Computed values

Calculations on polar orthorhombic (Pca21) ZrO2 with Zn on 3.12% of the cation sites and compensating vacancies on 1.56% of the O sites ((111) film at 0% biaxial strain, one quasi-random Zr31ZnO63 cell, uniform polarization reversal with oxygen crossing the cation planes, through Pbcm) with r2SCAN+rVV10 yield a mean travel of the anions relative to the cations of 0.711 Å and an effective charge of an anion over its travel of -2.00 e.
With r²SCAN, we obtain for an In atom (with a share of the trapped electrons; neighbours O at 2.13, 2.16, 2.22 and 2.23 Å; nearest metal Ga at 2.68 Å; 1.6 Å from the defect) at an O vacancy (charge 0; the missing O was bonded to 2 In and 1 Ga; nearest metals In at 1.6 Å, Ga at 1.6 Å, In at 2.3 Å, In at 3.2 Å and Ga at 3.5 Å) in amorphous In-Ga-O with In:Ga = 3:1 (remark: not checked against measurements; a learned potential made the glass; with the core hole its sign may differ) an initial-state In 1s binding-energy shift (relative to its element's mean in the defect-free film) of 0.60 eV and an initial-state In 1s binding-energy shift (relative to the same atom without the defect) of 0.44 eV.
With r2SCAN+rVV10, we obtain for the oxygen-vacancy–nitrogen complex near the interface of amorphous-SiO<sub>2</sub>-capped monolayer MoS<sub>2</sub> (depth in a-SiO<sub>2</sub> = 1.8 Å, relative to interface 1) (remark: one site in one model; not checked against measurements) a binding energy (positive if bound) relative to a free N atom (charge 0 before and after) of 5.50 eV, a binding energy (positive if bound) relative to a free N atom (Fermi level at mid-gap of monolayer MoS2) of 5.60 eV and a binding energy (positive if bound) relative to a free N atom (Fermi level at the CBM of monolayer MoS2) of 6.46 eV.
Calculations on interstitial Ti diffusion in hafnon (HfSiO<sub>4</sub>) (path: the lowest for long-range travel along one line, charge +4) with r²SCAN (remark: depends on the cell's size; not checked against measurements) yield a migration barrier of 1.12 eV.
Calculations on the reaction Ru(CH3CH(CH2)CH3)Cl(CO)3* + H* → RuCl(CO)3* + CH3CH(CH3)CH3* on Al/Ru-terminated RuAl(110) with optB88-vdW//rev-vdW-DF2 (remark: this method puts whole depositions too far uphill; a ligand is bound by another atom than usual) yield a reaction energy (each species adsorbed separately) of -0.24 eV.
With DD-PBE0 on HSE06 geometries, we obtain for Ge on Al's site next to Y on Al's site in wurtzite AlN (P63mc) (charge 0, spin 1/2, about C1 symmetry, nucleus: Al with 4 N at 1.87 to 1.89 Å, 3.17 Å from the atom with the most spin) (remark: this charge is never the stable one; the isotropic part lacks core polarization) an isotropic ²⁷Al hyperfine coupling a of 29.2 MHz and an axial ²⁷Al hyperfine coupling b (A∥ = a + 2b) of 2.25 MHz.
Calculations on the gas-phase dissociation Co(vtms)(CO)2(NO) → Co(vtms)(CO)2 + NO (vtms: vinyltrimethylsilane) with PBE0-D3(BJ)//ωB97X-D3(BJ) (remark: not checked against measurements) yield a bond dissociation energy at 0 K of 1.32 eV.
With HSE, we obtain for the Cl-decorated V_O near the interface between the (100) face of orthorhombic Hf<sub>0.5</sub>Zr<sub>0.5</sub>O<sub>2</sub> and amorphous Al<sub>2</sub>O<sub>3</sub> (depth in a-Al<sub>2</sub>O<sub>3</sub> = 0.0 Å, relative to interface 1) (remark: one site in one model; not checked against measurements) a binding energy (positive if bound) relative to a free Cl atom (charge +1 before and after) of 2.87 eV, a binding energy (positive if bound) relative to a free Cl atom (charge 0 before and after) of 2.14 eV, a binding energy (positive if bound) relative to a free Cl atom (charge -1 before and after) of 2.32 eV, a binding energy (positive if bound) relative to a free Cl atom (charge -2 before and after) of 2.50 eV and a binding energy (positive if bound) relative to a free Cl atom (Fermi level at the CBM of orthorhombic Hf0.5Zr0.5O2) of 2.34 eV.
With HSE06 on r2SCAN geometries, we obtain for an O atom (bonded to 1 In and 2 Ga; 2.88 Å from the defect) at an O vacancy (charge +2; the missing O was bonded to 3 Ga; nearest metals Ga at 1.9 Å, Ga at 2.1 Å, Ga at 2.4 Å, Ga at 3.3 Å and Ga at 3.3 Å) in amorphous In-Ga-Zn oxide (In:Ga:Zn = 1:3:2) (remark: such values missed their lab check; a learned potential made the glass; includes a lasting rearrangement of the glass) a quadrupole coupling C_Q of ¹⁷O of 4.90 MHz.
With G0W0@ωB97X-D3(BJ)//ωB97X-D3(BJ), we obtain for gaseous FeCl2(CO)4 (name: tetracarbonyldichloroiron) (remark: not checked against measurements) a binding energy of occupied level 7 (counted from the highest, with levels of like energy grouped) of 15.9 eV, a binding energy of occupied level 8 (counted from the highest, with levels of like energy grouped) of 16.1 eV, a binding energy of occupied level 9 (counted from the highest, with levels of like energy grouped) of 17.5 eV, a binding energy of occupied level 10 (counted from the highest, with levels of like energy grouped) of 17.8 eV, a binding energy of occupied level 11 (counted from the highest, with levels of like energy grouped) of 18.2 eV and a binding energy of occupied level 12 (counted from the highest, with levels of like energy grouped) of 20.3 eV.
Calculations on the reaction Ti(CH3CH(CH2)O)(CH3CH(CH3)O)3* → Ti(CH3CH(CH3)O)3* + CH3CH(CH2)O* on Si/Ti-terminated Ti5Si3(0001) with harmonic transition-state theory on RPBE//rev-vdW-DF2 (remark: the program warned about an electronic state; the barrier may be too low, as DFT didn't follow the whole path) yield a log10 of the forward rate constant in s⁻¹ (200 °C) of 13.0, a log10 of the forward rate constant in s⁻¹ (300 °C) of 13.1, a log10 of the forward rate constant in s⁻¹ (400 °C) of 13.1 and a log10 of the backward rate constant in s⁻¹ (300 °C, per site at unit coverages) of 3.1.
Calculations on an O atom (bonded to 2 In and 1 Ga; 1.66 Å from the defect) at interstitial H (charge -1; as a hydroxyl; nearest metals Ga at 2.3 Å, Zn at 2.6 Å, In at 2.7 Å, Ga at 2.8 Å and In at 2.8 Å) in amorphous In-Ga-Zn-O (In:Ga:Zn = 3:1:2) with LAK on r2SCAN geometries (remark: such values missed their lab check; a learned potential made the glass; it may ionize in a larger cell; metals trap two of the electrons, and in HSE06 such forms are almost never as stable as charge +1) yield a quadrupole coupling C_Q of ¹⁷O of 3.34 MHz.
Calculations on the Al-B pair (AlMg–BMg) in Mg1 O1 (defect charge +1, Cs point symmetry) with RPBE at r2SCAN's lattice yield a mean distance from B to 3 O neighbours (for the defect's B) of 1.545 Å and a mean distance from Al to 4 O neighbours (for the defect's Al) of 1.950 Å.
With PW6B95-D3(BJ)//ωB97X-D3(BJ), we obtain for an intermediate of the gas-phase ligand exchange Co(Me-amd)2 + Zn(C2H5)2 → Co(Me-amd)(C2H5) + Zn(Me-amd)(C2H5) (quartet, with both the old and the new bonds; Me-amd: N,N'-dimethylacetamidinate) (remark: not checked against measurements) an enthalpy at 298 K relative to the separated reactants of -68.5 kJ/mol.
Calculations on the Mg-P pair (MgSi–PC) in 4H-SiC (4H polytype, charge 0, Cs but nearly C3v symmetry, atom: the defect's Mg, with 4 C and 1 P as neighbours) with r²SCAN yield an on-site force constant (stiffest axis, with all other atoms held) of 18.0 eV/Å², an on-site force constant (middle axis, with all other atoms held) of 13.6 eV/Å² and an on-site force constant (softest axis, with all other atoms held) of 12.1 eV/Å².
Calculations on an O atom (bonded to 3 Ga; 2.58 Å from the defect) at an O vacancy holding two H (charge 0; as two H on metals; the missing O was bonded to 2 Ga; nearest metals Ga at 1.7 Å, Ga at 1.9 Å, Ga at 2.6 Å, In at 3.4 Å and In at 3.5 Å) in amorphous In-Ga oxide (In:Ga = 1:2) with r²SCAN (remark: not checked against measurements; a learned potential made the glass; includes a lasting rearrangement of the glass; with the core hole its sign may differ) yield an initial-state O 1s binding-energy shift (relative to its element's mean in the defect-free film) of -0.53 eV and an initial-state O 1s binding-energy shift (relative to the same atom without the defect) of -0.68 eV.
With r2SCAN-D4/SMD//B3LYP-D4, we obtain for the aqueous cleavage of the In-Sb bond of In(OH)2(H2O)-SbH2 (a cluster model of InSb) by HBr (3 further explicit waters, etchant at 1 mol/L, its parts already together, an alternative to the lowest path found, a path on which the metal first binds the new group) (remark: this method missed its lab check; the metal has fewer neighbors than in many solids, so may react far more easily than its film; the metal may hold too few waters; ωB97M-V's barriers on metals are below measured ones) a Gibbs energy barrier at 25 °C (largest rise from the reactants or any minimum reached first) of 131.6 kJ/mol.
Calculations on an O atom (bonded to 3 In and 1 Zn; 2.97 Å from the defect) at an O vacancy holding one H (charge -1; as H on metal; the missing O was bonded to 3 In and 1 Zn; nearest metals In at 1.9 Å, In at 2.1 Å, In at 2.6 Å, Zn at 2.7 Å and In at 2.9 Å) in amorphous In-Zn-O with In:Zn = 2:1 with LAK on r2SCAN geometries (remark: such values missed their lab check; a learned potential made the glass; it may ionize in a larger cell; metals trap two of the electrons, and in HSE06 such forms are almost never as stable as charge +1; the sign means little, as η is near 1) yield a quadrupole coupling C_Q of ¹⁷O of -3.00 MHz.
With r²SCAN, we obtain for an O atom (bonded to 3 Ga; 3.77 Å from the defect) at an O vacancy holding one H (charge +1; as H on metal; the missing O was bonded to 2 Ga and 1 Zn; nearest metals Ga at 2.0 Å, Ga at 2.0 Å, Zn at 2.6 Å, Ga at 3.1 Å and Ga at 3.3 Å) in amorphous Ga-Zn-O with Ga:Zn = 5:1 (remark: such values missed their lab check; a learned potential made the glass) a quadrupole coupling C_Q of ¹⁷O of 5.52 MHz and a field-gradient asymmetry η of 0.23.
With r²SCAN, we obtain for As1 B1 (#216) (sheared along [001] on (110), cell otherwise free to relax) a strain normal to the plane (at 1.4% shear strain) of 0.0 %, a strain normal to the plane (at 3.5% shear strain) of 0.0 %, a strain normal to the plane (at 7% shear strain) of 0.2 %, a strain normal to the plane (at 10.5% shear strain) of 0.4 %, a strain normal to the plane (at 14% shear strain) of 0.8 % and a strain normal to the plane (at 17.5% shear strain) of 1.4 %.
Calculations on the reaction TiCl4 → TiCl3* + Cl* (dissociative adsorption) on bare Nb(110) (1.23 nm² cell) with r2SCAN+rVV10 (remark: this method missed its lab check on barriers; no saddle was found; the barrier from the intact adsorbed state is unknown) yield an activation barrier (from the start of the path) of 0.00 eV.
With r2SCAN+rVV10 + harmonic transition-state theory on rescaled rev-vdW-DF2 geometries and vibrations, we obtain for fluorine in-diffusion at Rh(100) (most weakly bound F adatom at a coverage of 10.4 atoms/nm² (6 per cell), the rest remaining adsorbed, from its most stable surface site to its most stable subsurface site within 2.15 Å of the surface) (remark: not checked against measurements; rough, as the saddle is mainly a motion of other atoms; the saddle leads to a state with another adatom moved) a log10 of the rate constant in s⁻¹ (200 °C) of -14.7, a log10 of the rate constant in s⁻¹ (300 °C) of -10.0 and a log10 of the rate constant in s⁻¹ (400 °C) of -6.7.
With r2SCAN-D4/SMD//B3LYP-D4, we obtain for the aqueous-phase reaction of In(OH)<sub>2</sub>(OInF<sub>2</sub>(H<sub>2</sub>O))(H<sub>2</sub>O) with H<sub>2</sub>O<sub>2</sub> to give InF<sub>2</sub>(OOH)(H<sub>2</sub>O) and In(OH)<sub>3</sub>(H<sub>2</sub>O) (undissociated species, c = 1 mol/L, pure H2O as implicit solvent only) (remark: checked against only a few measurements) a Gibbs energy of reaction at 25 °C of 53.0 kJ/mol.
Calculations on SiH<sub>3</sub>SiH<sub>2</sub>/Si-terminated Mo<sub>3</sub>Si(110) with an Cl precoverage of 8.9 nm⁻² (1.35 nm² surface supercell) with r2SCAN+rVV10//rev-vdW-DF2 (remark: the same calculation in rev-vdW-DF2 missed its lab check on clean surfaces; the layer rearranges into a higher form than its reference, and a lower one may exist) yield a formation energy (against SiH4(g) and H2(g)) of 0.66 eV.